Computed values

According to DD-PBE0 on HSE06 geometries, Ir_Ti in rutile TiO2 in P42/mnm (charge +2, spin 3/2, about D2h symmetry, nucleus: Ti with 6 O at 1.86 to 2.06 Å, 3.06 Å from the atom with the most spin, mean of 2 alike) (remark: hardly checked against measurements for such a metal) has an isotropic HFCC of titanium-47 of -3.72 MHz and a ⁴⁷Ti anisotropic hyperfine coupling b (A∥ = a + 2b) of -0.69 MHz.